Formula; Space group; Case; Method; Remark; log₁₀ K_eq for the pairing reaction X + Y ⇌ XY at 100 °C (dilute limit, concentrations normalized per host atom); log₁₀ K_eq for the pairing reaction X + Y ⇌ XY at 400 °C (dilute limit, concentrations normalized per host atom)
copper; Fm-3m, No. 225; W_Cu + N_i defect complex, 108-atom host supercell; RPBE on rescaled r2SCAN geometries; "not checked against measurements; only an order of magnitude, with no vibrational entropy"; 19.9; 11.4